Formula & System & Method & Remark & Energy of the +2/0 transition level relative to the valence-band edge of GaAs [eV] \\
\hline
an O vacancy near the interface of Al2O3 on Ga-terminated GaAs(001) & 0.1 Å into the amorphous Al2O3 from interface 2, the lower cation-terminated (001) face of GaAs against Al2O3, at a site bonded to 1 Al + 2 Ga & HISS & one site in one model; a lower structure may be missing; the same calculation in HSE06 missed its lab check & 0.29 \\